Simulation summary

PBE+D3 run on ordered ZnTe0.5Se0.5 (No. 156) finished: electron band mass = 0.09 m₀
mBJ run on cubic perovskite AlLaO3 (remark: doubtful) finished: electron band mass = 8.36 m₀
r²SCAN run on HfZrSn2O8 (P-1), 1 + 1 superlattice finished: electron band mass = 0.43 m₀
optB86b-vdW run on ordered In0.5Ga0.5AlO3 (No. 8), 1:1 superlattice finished: electron band mass = 0.31 m₀